Calculated properties

1. amorphous SiO2 with 4.1 OH per 100 Å² of surface, reaction O-[C3H9Si]* + HfCp2Cl2 → O-Hf(C5H5)2Cl* + [C3H9Si]Cl (HfCp2Cl2 = dichlorobis(cyclopentadienyl)hafnium) at a full inhibitor layer of (dimethylamino)trimethylsilane (bound by SiMe3(NMe2) + H* → SiC3H9* + C2H7N; 2.8 per nm²), 1.45 nm² of surface per supercell: r²SCAN+rVV10 (remark: one patch of a glass that a learned potential made; the slab has a lower form) atoms-in-molecules (AIM) charge of the reacting O atom at the transition state -1.57 e, atoms-in-molecules (AIM) charge of the reacting Si atom at the transition state 2.82 e, atoms-in-molecules (AIM) charge of the reacting Hf atom at the transition state 2.29 e, atoms-in-molecules (AIM) charge of the reacting Cl atom at the transition state -0.69 e
2. amorphous Al2O3 with 7.2 OH per 100 Å² of surface, reaction Mo(CO)6 → Mo(CO)5* + CO at a full inhibitor layer of bis(dimethylamino)dimethylsilane (bound by SiMe2(NMe2)2 + H* → SiC4H12N* + C2H7N; 1.8 per nm²), 1.11 nm² of surface per supercell: r²SCAN+rVV10 (remark: one patch of a glass that a learned potential made; the slab has a lower form) atoms-in-molecules (AIM) charge of the reacting O atom at the transition state -1.40 e, atoms-in-molecules (AIM) charge of the reacting Mo atom at the transition state 1.48 e, atoms-in-molecules (AIM) charge of the reacting C atom at the transition state 1.11 e
3. monoclinic HfO2(001) ALD starting surface with 7.6 bridging hydroxyls (OH) per nm², reaction O-H* + O-MoO2Cl* → (O)2MoO2* + HCl (later ligand exchange; following O-H* + MoO2Cl2 → O-MoO2Cl* + HCl; the grafted Mo is bonded to two O and one OH of the surface), slab model with a 1.06 nm² lateral cell: r²SCAN+rVV10 (remark: the saddle covers only part of the step) Bader partial charge of the reacting oxygen atom at the transition state -1.32 e, Bader partial charge of the reacting hydrogen atom at the transition state 0.62 e, Bader partial charge of the reacting molybdenum atom at the transition state 2.72 e, Bader partial charge of the reacting chlorine atom at the transition state -0.72 e